Calculated properties

| Crystal | Method | Work of separation [J/m²] | Shortest distance across [Å] | Contact potential [eV] |
|---|---|---|---|---|
| Pm-3m Sr3SnO(100) on Fm-3m Pb(100) | r2SCAN+rVV10 | 1.37 | 3.09 | -0.830 |